[DFT (r2SCAN)] CaTh3C6 in R3c: net spin moment = 0.00 μB/atom
[DFT (r2SCAN)] Sc2AsSe in P4/mmm: net spin moment = 0.00 μB/atom
[DFT (r2SCAN)] alpha-NaVO2: net spin moment = 0.00 μB/atom
[DFT (r2SCAN)] bismuth titanate (Bi4Ti3O12) in R-3: net spin moment = 0.00 μB/atom
[DFT (r2SCAN)] Sc4GeS3 in P4/mmm: net spin moment = 0.00 μB/atom
[DFT (r2SCAN)] cesium metagermanate (Cs2GeO3) in C2/m: net spin moment = 0.00 μB/atom
[DFT (r2SCAN)] iron dicarbide (FeC2) in P-6m2: net spin moment = 0.00 μB/atom
[r2SCAN+rVV10] Hg3Te2I2 in I213: net spin moment = 0.00 μB/atom
[r2SCANh] SrCaTa2Nb2O12 in P21: net spin moment = 0.00 μB/atom
[DFT (r2SCAN)] BiNb3S6 in P6322: net spin moment = 0.00 μB/atom
[r2SCAN+rVV10] CuInGaPSe2 in Imm2: net spin moment = 0.00 μB/atom
[DFT (r2SCAN)] CdZnSi2As4 in I-42m: net spin moment = 0.00 μB/atom
[DFT (r2SCAN)] TiAlGe in Cmcm: net spin moment = 0.00 μB/atom
[hybrid DFT (HSE06)] Na2Li4Lu4O9 in C2/m: net spin moment = 0.00 μB/atom
[r2SCAN+U] BeAlCrO4 in Pnma: net spin moment = 0.00 μB/atom
[DFT (r2SCAN)] Mg6TiO8 in Fm-3m: net spin moment = 0.00 μB/atom
[DFT (r2SCAN)] Ra3Bi4O12 in Im-3m: net spin moment = 0.00 μB/atom
[DFT (r2SCAN)] In2Ga3O7 in C2/m: net spin moment = 0.00 μB/atom
[DFT (r2SCAN)] YW2O6 in Pmc21: net spin moment = 0.00 μB/atom
[DFT (r2SCAN)] Al2N3H3 in Cmc21: net spin moment = 0.00 μB/atom
[r2SCANh] CdGaAlSiAs4 in P-421m: net spin moment = 0.00 μB/atom
[DFT (r2SCAN)] TaCoGe in F-43m: net spin moment = 0.00 μB/atom
[r2SCANh] LaNb3O6 in P6322: net spin moment = 0.00 μB/atom
[DFT (r2SCAN)] NbV2O7 in Pa-3 (remark: the magnetic order is undecided): net spin moment = 0.08 μB/atom